r2SCAN predicts that Ni5RuAl6 (Cmmm) has a reflectance at a wavelength of 450 nm of 40 %, a reflectance at a wavelength of 550 nm of 44 %, a reflectance at a wavelength of 633 nm of 45 % and a reflectance at a wavelength of 650 nm of 46 %.
r2SCAN predicts that Zn3IrBa (Pm-3m, No. 221) has a reflectance at a wavelength of 450 nm of 37 %, a reflectance at a wavelength of 550 nm of 30 %, a reflectance at a wavelength of 633 nm of 23 % and a reflectance at a wavelength of 650 nm of 21 %.
r2SCAN predicts that HfPt4Al3 (R-3m) has a reflectance at a wavelength of 450 nm of 49 %, a reflectance at a wavelength of 550 nm of 58 %, a reflectance at a wavelength of 633 nm of 65 % and a reflectance at a wavelength of 650 nm of 65 %.
r2SCAN gives Sr2Cu2In (Cmmm) a reflectance at a wavelength of 450 nm of 42 %, a reflectance at a wavelength of 550 nm of 50 %, a reflectance at a wavelength of 633 nm of 63 % and a reflectance at a wavelength of 650 nm of 65 %.